LuHI2 (space group P63/mmc, no. 194), [11-20] axis strained by +1.6%, remaining dimensions unchanged by HSE06+D3 => computed smallest direct gap 4.030 eV, energy relative to the unstrained cell 1.556 meV/atom
Cd4SnSe5 (space group I4/mmm, no. 139) by r²SCAN => volume 24 Å³/atom
BaBiTe2F (space group C2/m) by PET-MAD-S 1.6+D3(BJ) (machine-learned potential) (remark: without LO-TO splitting) => top optical phonon 261 cm-1
HfTi2PtSe8 (space group P2/m), +3.6% shear strain between [100] and [010] by r2SCAN+rVV10 => density of states within about 0.4 eV of the Fermi level 0.247 states/eV per atom, energy relative to the unstrained cell 3.949 meV/atom, shear stress 1.503 GPa
CaFeSn2 (space group Cmcm, no. 63) by PET-OMat-S (machine-learned potential) => volume 25 Å³/atom
InBSb2 (space group R3m, no. 160) by PBEsol => energy of formation 0.4 eV/atom
BeCdPb2As4 (space group I-4, no. 82), under uniaxial strain of -2.4% in the [110] direction by r²SCAN => density of states within about 0.2 eV of the Fermi level 0.056 states/eV per atom, energy relative to the unstrained cell 3.788 meV/atom, uniaxial stress, positive in tension -1.883 GPa
Ta2SiGe3 (space group C2) by AM05 => density of states within about 0.2 eV of the Fermi level 0.303 states/eV per atom